DFT results

- gas-phase reaction Si(allyl)Me3 → SiMe3 + allyl: PBE0-D3(BJ) shortest Si-C distance to the leaving ligand in the reactant 1.896 Å, longest Si-C distance to the leaving ligand in the reactant 3.737 Å, total Wiberg-Mayer bond order to the leaving ligand 0.87, relaxed force constant of the bond that breaks 257 N/m, Bader charge on the leaving ligand in the reactant -0.71 e, electronic dissociation energy to unrelaxed fragments 379 kJ/mol